Computed values

compound & system & functional & remark & initial-state O 1s core-level shift (CLS) from the mean O binding energy in the defect-free film [eV] & initial-state O 1s core-level shift (CLS) from the same atom's binding energy in the pristine structure [eV] \\
\hline
amorphous InGaZnO4 (cooled at 270 K/ps) & O atom (bonded to 1 In, 1 Ga and 1 Zn; 3.62 Å from the defect) at an O vacancy (charge 0; the missing O was bonded to 1 In, 1 Ga and 2 Zn; nearest metals Ga at 1.7 Å, In at 1.8 Å, Zn at 2.5 Å, Zn at 2.6 Å and Ga at 3.4 Å) & DFT-r2SCAN & not checked against measurements; a learned potential made the glass; with the core hole its sign may differ & 0.06 & 0.22 \\